First-principles data

Calculations on tungsten solute at the Σ11[1$\bar{1}$0](113) symmetrical tilt grain boundary in face-centered cubic iridium (Ir-site substitution, d = 1.3 Å from the GB plane, GB area per solute 0.86 nm²) with r²SCAN (remark: this method missed its lab check) yield an energy change on moving the solute from a substitutional site in bulk Ir to the segregation site of 0.06 eV.